DFT results

We ran HISS on a germanium dangling bond with two Si back-bonds and one Ge back-bond near the SiO$_{2}$/Si$_{0.5}$Ge$_{0.5}$(001) interface, Si$_{0.5}$Ge$_{0.5}$ relaxed (1.4 Å into the Si0.5Ge0.5 from interface 1, total charge +1, reaction: Ge-H + H on an anion → bare Ge + H2) (remark: one path at one site in one model; the reactants have a lower arrangement; the same calculation in HSE06 missed its lab check) and found that its E$_{IS}$ relative to isolated DB⁰ + H$_{2}$(g) + h⁺ at the Si$_{0.5}$Ge$_{0.5}$ VBM is 0.17 eV.